DFT results

Crystal	Symmetry	Functional	ΔE_f [eV/atom]
Zr₂HfS₃Se₃	Cm, no. 8	rev-vdW-DF2	-1.54